DFT results

SevenNet-l3i5 (machine-learned potential) run on Cs2LiMnCl6 [No. 225] finished: formation energy per atom = -1.63 eV atom⁻¹
optPBE-vdW run on ZrSnSe4 [No. 10] (remark: doubtful: it includes the strain energy of another functional's geometry) finished: formation energy per atom = -0.80 eV atom⁻¹
r2SCAN+D3(BJ) run on In3GaTeSe2S [Cm], Cm order with 50% unlike pairs finished: formation energy per atom = -0.61 eV atom⁻¹
DFT-r2SCAN run on KAuH3 [No. 139] finished: formation energy per atom = -0.24 eV atom⁻¹
MACE-MPA-0 (machine-learned potential) run on Fe2PtNi3 [R-3m] finished: formation energy per atom = -0.08 eV atom⁻¹
DFT-PBEsol run on TaZr2Ru4Ge2Si2 [No. 71] finished: formation energy per atom = -0.63 eV atom⁻¹
DFT-r2SCAN run on K2TaBr6 [Fm-3m] finished: formation energy per atom = -1.56 eV atom⁻¹
SevenNet-0 (machine-learned potential) run on LaYO2Te [No. 107] finished: formation energy per atom = -3.01 eV atom⁻¹
PET-MAD-S 1.6 (machine-learned potential) run on Ru6Al5Si [No. 65] finished: formation energy per atom = -0.74 eV atom⁻¹
OFR2 run on Nb2IrCo [R-3m] (remark: doubtful: it includes the strain energy of another functional's geometry) finished: formation energy per atom = -0.16 eV atom⁻¹
r2SCAN+rVV10 run on Nb6Au7 [No. 166] finished: formation energy per atom = 0.09 eV atom⁻¹
SCAN run on AgCuF3 [Pm-3m] finished: formation energy per atom = -1.49 eV atom⁻¹
TM run on ScAuGa [No. 187] (remark: doubtful: it includes the strain energy of another functional's geometry) finished: formation energy per atom = -0.72 eV atom⁻¹
DFT-PBEsol run on SrVSb2 [R-3m] finished: formation energy per atom = -0.36 eV atom⁻¹
DFT-PBEsol run on Pb8S5SeTe2 [P2/m] finished: formation energy per atom = -0.48 eV atom⁻¹
N12 run on ZrAgIn [P-62m] finished: formation energy per atom = -0.18 eV atom⁻¹
DFT-PBEsol run on Hg2ZnSe2Te [No. 119] finished: formation energy per atom = -0.30 eV atom⁻¹
DFT-r2SCAN run on Fe2Hf3Si4 [No. 12] finished: formation energy per atom = -0.63 eV atom⁻¹
DFT-r2SCAN run on Cd3LaZr2 [No. 123] finished: formation energy per atom = -0.17 eV atom⁻¹
MACE-MPA-0 (machine-learned potential) run on NbNi5 [No. 12] finished: formation energy per atom = -0.18 eV atom⁻¹
BEEF-vdW run on CaCo3V4O12 [No. 204] (remark: doubtful: it includes the strain energy of another functional's geometry) finished: formation energy per atom = -1.97 eV atom⁻¹
DFT-r2SCAN run on CoNi2Si2 [No. 139] finished: formation energy per atom = -0.09 eV atom⁻¹
rVV10 run on C6H5FN2S2 [No. 14] finished: formation energy per atom = -0.10 eV atom⁻¹
rMS-RPBEl run on In4AlAsSb4 [No. 160] (remark: doubtful: it includes the strain energy of another functional's geometry) finished: formation energy per atom = -0.12 eV atom⁻¹